DFT results

r2SCAN gives Li₂₅Lu₆Ir₅ intermetallic (space group Pmm2, no. 25) a volume of 20 Å³ per atom.

r2SCAN with independent particles and HSE06's gap, at 589 nm predicts that Ba₈Ti₃SiS₁₆ (space group Pm, no. 6) has a birefringence at 589 nm (if below the direct band gap) of 0.071 and a n at 589 nm (for ħω < direct Eg) of 2.44.

HSE06 predicts that Bi2O2Te (space group I4/mmm) has an Eg^HSE06 of 0.33 eV.

r2SCAN gives nickel gallium germanide (Ni₃Ga₂Ge) (space group P6/mmm, no. 191) a calculated density of 7.75 g/cm³, a cohesive energy (E_coh) of 4.24 eV atom⁻¹ and a total DOS at the Fermi energy of 0.533 per eV per atom.

PBEsol with the coupling to phonons predicts that MgPt intermetallic (space group P4/mmm, no. 123) has a Sommerfeld coefficient of 1.11 mJ/(mol K²).

isotropic Eliashberg theory in PBEsol gives NaTl-type LiCd (space group Fd-3m, no. 227) an isotropic Eliashberg Tc of 0.2 K.

r2SCAN gives Nb3SbS6 (space group P63/mcm) a 4-phonon to total scattering rate ratio for heat-carrying modes (phonon BTE, r2SCAN, 300 K) of 8 %.

r2SCAN predicts that lithium copper aluminum phosphide (Li₂CuAlP₂) (space group I-42d, no. 122) has a formation energy per atom of -0.6 eV atom⁻¹.

r2SCAN predicts that sodium tin oxide (Na₂Sn₂O₃) (space group I2₁3, no. 199) has a calculated density of 4.76 g/cm³, an E_compound − E_competing phases of 131 meV per atom and a cohesive energy (E_coh) of 3.97 eV atom⁻¹.

scattering in proportion to the density of states in PBEsol gives potassium gold antimonide (K₂AuSb) (space group Cmcm, no. 63) (temperature: 600, doping: 19) a Seebeck coefficient at 600 K and an electron concentration of 10¹⁹ cm⁻³ (scattering rate proportional to the DOS) of -218 μV/K and a thermopower at 600 K for 10¹⁹ cm⁻³ hole doping with a scattering rate proportional to the density of states of 403 μV/K.

r2SCAN, quasi-harmonic to first order predicts that Sr₂BeSi₂O₇ (space group P-42₁m, no. 113) has a r2SCAN-calculated average linear thermal expansivity at T = 300 K of 7.3 ×10⁻⁶ K⁻¹, a mean αL (r²SCAN, 300–1000 K) of 8.9 ×10⁻⁶ K⁻¹, an average Grüneisen parameter at 300 K (r2SCAN) of 1.09 and a r2SCAN thermal pressure coefficient at 300 K of 2.40 MPa/K.

a constant relaxation time in r2SCAN with spin-orbit coupling gives rock-salt LaP (space group Fm-3m) (temperature: 300, doping: 20) a S (n-type, 10²⁰ cm⁻³, 300 K, constant τ) of -70 μV/K and a Seebeck coefficient at 300 K and a hole concentration of 10²⁰ cm⁻³ in the constant relaxation time approximation of 124 μV/K.